Calculated properties

[DFT-PBEsol] monoclinic ordered BeZn2STe0.5Se1.5 (C2): mh* (harmonic average over directions) = 0.312 m0, shear modulus (VRH average) = 34.18 GPa, aggregate Young's modulus Y (VRH) = 88.24 GPa, ν_VRH = 0.291, polycrystalline longitudinal sound velocity = 4.890 km s⁻¹
[hybrid DFT (HSE06)] triclinic In4AlGaP2Sb4 (P1): mh* (harmonic average over directions) = 0.121 m0, ΔE_mix vs. Cm In2AlPSb2 and Cm In2GaPSb2 = 0.287 meV per atom
[optB88-vdW] tetragonal Cs2GeCl5I (I4mm): mh* (harmonic average over directions) = 1.117 m0
[DFT-PBEsol] tetragonal Ba4SbTe2I (I4/mmm): mh* (harmonic average over directions) = 0.337 m0, shear modulus (VRH average) = 15.87 GPa, aggregate Young's modulus Y (VRH) = 40.18 GPa, stiffness matrix element C11 = 74.55 GPa, stiffness matrix element C12 = 7.49 GPa
[mBJ] LiScAuGa (F-43m): mh* (harmonic average over directions) = 0.415 m0
[DFT (r2SCAN)] tetragonal RbNa2H2F (I4/mmm): mh* (harmonic average over directions) = 1.729 m0
[DFT (r2SCAN)] tetragonal Ag2HgSnS4 (I-42m): mh* (harmonic average over directions) = 0.178 m0, Γ-point frequency of the computational cell's topmost phonon branch = 334.5 cm-1
[DFT-PBEsol] CsRbIn2I4 (C2): mh* (harmonic average over directions) = 0.550 m0, shear modulus (VRH average) = 2.98 GPa, aggregate Young's modulus Y (VRH) = 8.09 GPa, Γ-point frequency of the computational cell's topmost phonon branch = 93.36 cm-1, ΔE_mix vs. C2/c CsInI2 and C2/c RbInI2 = 4.802 meV per atom, ν_VRH = 0.359
[DFT-PBEsol] monoclinic Ga2TeSSe (Cc): mh* (harmonic average over directions) = 0.429 m0, shear modulus (VRH average) = 14.84 GPa, aggregate Young's modulus Y (VRH) = 36.64 GPa, Γ-point frequency of the computational cell's topmost phonon branch = 349.9 cm-1, ν_VRH = 0.234, polycrystalline longitudinal sound velocity = 3.096 km s⁻¹
[optPBE-vdW] Sb6O8S (R-3): mh* (harmonic average over directions) = 1.211 m0
[DFT-PBEsol] orthorhombic ZrGeO4 (Cmmm): mh* (harmonic average over directions) = 1.696 m0, shear modulus (VRH average) = 107.3 GPa, aggregate Young's modulus Y (VRH) = 276.6 GPa, ν_VRH = 0.288, polycrystalline longitudinal sound velocity = 7.982 km s⁻¹
[optB88-vdW] Al3AsSb2 (P-4m2): mh* (harmonic average over directions) = 0.189 m0
[PBEsol+D3] monoclinic ordered Na0.5Li0.5ZnI3 (Cm) (remark: doubtful): mh* (harmonic average over directions) = 1.193 m0
[r2SCAN+D3(BJ)] Cs3Rb5Te4 (Pm): mh* (harmonic average over directions) = 1.606 m0
[SG4] KRbCu2ZrTe4 (P2): mh* (harmonic average over directions) = 0.590 m0
[AM05] cubic ordered Cs0.5Rb0.5Cd0.5Zn0.5F3 (F-43m) (remark: doubtful): mh* (harmonic average over directions) = 1.083 m0